First-principles data

MnP-type NiSi (#62) | MS2 | electronic DOS in a window of about ±0.2 eV centered on the Fermi energy 0.247 states/eV per atom
monoclinic ordered CaGe₂As₀.₅P₁.₅ (#6), +6.75% shear strain between [010] and [001] | rVV10 | electronic DOS in a window of about ±0.2 eV centered on the Fermi energy 0.070 states/eV per atom | strain energy E_s 15.16 meV/atom | σ_shear 3.179 GPa
rhombohedral BaCuZn₂ (#160) | WC | electronic DOS in a window of about ±0.2 eV centered on the Fermi energy 0.597 states/eV per atom | Fermi velocity averaged over the Fermi surface 5.271 10⁵ m/s
monoclinic SrMgYWO₆ (#8) | vdW-DF-C09 | electronic DOS in a window of about ±0.2 eV centered on the Fermi energy 0.522 states/eV per atom
ScAu2AgGa2 (P-3m1), on the lattice of YAu2AgGa2 | PBEsol | electronic DOS in a window of about ±0.2 eV centered on the Fermi energy 0.496 states/eV per atom | directionally averaged bare plasma frequency 5.572 eV | in-plane Drude plasma frequency 5.525 eV | c-axis unscreened plasma energy 5.665 eV | (ρλ)_avg over directions 11.01 10⁻¹⁶ Ω m² | in-plane ρ_0 × λ (⊥ c) 10.89 10⁻¹⁶ Ω m²
tetragonal AuAgCu₂ (#139) | rev-vdW-DF2 | electronic DOS in a window of about ±0.2 eV centered on the Fermi energy 0.292 states/eV per atom | Fermi velocity averaged over the Fermi surface 11.10 10⁵ m/s
tetragonal NiCu₂ (#139) | r2SCAN | electronic DOS in a window of about ±0.2 eV centered on the Fermi energy 0.606 states/eV per atom | Fermi velocity averaged over the Fermi surface 4.871 10⁵ m/s | directionally averaged bare plasma frequency 6.439 eV | in-plane Drude plasma frequency 6.584 eV | c-axis unscreened plasma energy 6.140 eV | (ρλ)_avg over directions 6.707 10⁻¹⁶ Ω m²
tetragonal LiO (#131), on the lattice of AgO | LDA | electronic DOS in a window of about ±0.2 eV centered on the Fermi energy 1.228 states/eV per atom | Fermi velocity averaged over the Fermi surface 2.312 10⁵ m/s
tetragonal Au₅Cu (#123) | r2SCAN | electronic DOS in a window of about ±0.2 eV centered on the Fermi energy 0.285 states/eV per atom | directionally averaged bare plasma frequency 8.759 eV | in-plane Drude plasma frequency 8.876 eV | c-axis unscreened plasma energy 8.521 eV | (ρλ)_avg over directions 8.645 10⁻¹⁶ Ω m² | in-plane ρ_0 × λ (⊥ c) 8.367 10⁻¹⁶ Ω m²
tetragonal ZrTi₂AgN (#123), +2% uniaxial strain along [110], other dimensions held | HSE06 | electronic DOS in a window of about ±0.2 eV centered on the Fermi energy 0.456 states/eV per atom | strain energy E_s 5.632 meV/atom | axial stress under uniaxial loading (tensile positive) 5.967 GPa
Au2AgZn (P4/mmm) | MS-B86bl | electronic DOS in a window of about ±0.2 eV centered on the Fermi energy 0.282 states/eV per atom | Fermi velocity averaged over the Fermi surface 9.907 10⁵ m/s
Ti4HfRu (P4/mmm) | r2SCAN | electronic DOS in a window of about ±0.2 eV centered on the Fermi energy 1.116 states/eV per atom | directionally averaged bare plasma frequency 4.242 eV | in-plane Drude plasma frequency 4.726 eV | c-axis unscreened plasma energy 3.049 eV | (ρλ)_avg over directions 9.711 10⁻¹⁶ Ω m² | in-plane ρ_0 × λ (⊥ c) 7.818 10⁻¹⁶ Ω m²
trigonal ZrNb₃C₂P₂ (#156), on the lattice of TiNb3C2P2 | HSE06 | electronic DOS in a window of about ±0.2 eV centered on the Fermi energy 0.202 states/eV per atom
trigonal ScZrN (#156) | r2SCAN | electronic DOS in a window of about ±0.2 eV centered on the Fermi energy 0.652 states/eV per atom | Fermi velocity averaged over the Fermi surface 2.652 10⁵ m/s | directionally averaged bare plasma frequency 2.930 eV | in-plane Drude plasma frequency 3.228 eV | c-axis unscreened plasma energy 2.216 eV | (ρλ)_avg over directions 19.52 10⁻¹⁶ Ω m²
cubic Lu₃InN (#221), on the lattice of Sc3InN | r²SCAN+rVV10 | electronic DOS in a window of about ±0.2 eV centered on the Fermi energy 0.306 states/eV per atom
tetragonal PdCuAl₂ (#123) | r2SCAN | electronic DOS in a window of about ±0.2 eV centered on the Fermi energy 0.200 states/eV per atom | Fermi velocity averaged over the Fermi surface 11.42 10⁵ m/s
monoclinic Re₃S₅Te (#8) | r²SCAN+D3(BJ) | electronic DOS in a window of about ±0.2 eV centered on the Fermi energy 0.469 states/eV per atom
PbSn2ZnTe4 (C2/m) | OFR2 | electronic DOS in a window of about ±0.2 eV centered on the Fermi energy 0.134 states/eV per atom
monoclinic Ru₂Ti₂CN (#6) | HSE06 | electronic DOS in a window of about ±0.2 eV centered on the Fermi energy 0.445 states/eV per atom
CdSc3O (Pm-3m) | r²SCAN+rVV10 | electronic DOS in a window of about ±0.2 eV centered on the Fermi energy 0.451 states/eV per atom
tetragonal MnIrGa (#107), on the lattice of MnCoGa | PBEsol | electronic DOS in a window of about ±0.2 eV centered on the Fermi energy 1.044 states/eV per atom | Fermi velocity averaged over the Fermi surface 2.181 10⁵ m/s | electron spin polarization in an energy window around E_F 36.84 % | max. atomic spin moment m_s 2.348 Bohr magnetons
tetragonal SrCuSi (#109) | AM05 | electronic DOS in a window of about ±0.2 eV centered on the Fermi energy 0.485 states/eV per atom
trigonal TaCrSiC₃ (#156), on the lattice of TaMoSiC3 | HISS | electronic DOS in a window of about ±0.2 eV centered on the Fermi energy 0.194 states/eV per atom | electron spin polarization in an energy window around E_F 22.41 % | max. atomic spin moment m_s 2.611 Bohr magnetons
3R-NbSe₂, -1% uniaxial strain along [11-20] | r²SCAN+D3(BJ) | electronic DOS in a window of about ±0.2 eV centered on the Fermi energy 0.903 states/eV per atom | Fermi velocity averaged over the Fermi surface 2.381 10⁵ m/s | strain energy E_s 0.919 meV/atom | axial stress under uniaxial loading (tensile positive) -1.399 GPa